Computed values

We ran LDA on Ir₄NiCo in P4/mmm and found that its magnetic moment per atom is 0.2 μB/atom.